Hf₃S₆Se₂W (C2/m, monoclinic) by vdW-DF -> DOS near EF (about ±0.4 eV) 0.352 states/eV per atom
SrAl2O4 (P21), -0.5% biaxial strain in the (010) plane by TM -> absorption edge at α = 10 μm⁻¹ 5.642 eV, R at 589 nm 7.405 %, refractive index at 589 nm 1.748, k at 589 nm 0.000, refractive index at 193 nm 2.152, k at 193 nm 0.280; vs experiment: unstrained SrAl2O4 (P21): refractive index 1.649 (at 589 nm, least principal value)
LaY₃Si₄ (lanthanum yttrium silicide) (Cm, monoclinic), Cm order with 39% unlike pairs by r²SCAN -> ΔHf -0.85 eV/atom
ZnIn2Se4 (R3m), +3% biaxial strain in the (0001) plane, other dimensions held by rev-vdW-DF2 -> strain energy 15.22 meV atom⁻¹, ⟨σ∥⟩ (tension positive) 2.931 GPa
C₁₈H₂₂Al₂O₄Se₂ (P1̄, triclinic) by HSE06+D3 -> largest Se–ligand distance in the first coordination shell 1.911 Å
As₂F₈O₂Pb (P1̄, triclinic) by rev-vdW-DF2 -> cell volume per atom 15.0 Å3/atom
Cs₂F₆LiN (Fm3̄m, cubic), at 3 GPa by WC (remark: doubtful) -> hole effective mass (harmonic mean over directions) 3.709 m_e
Y3Cu2In3 (P-62m) by GGA-PBEsol -> ΔHf -0.44 eV/atom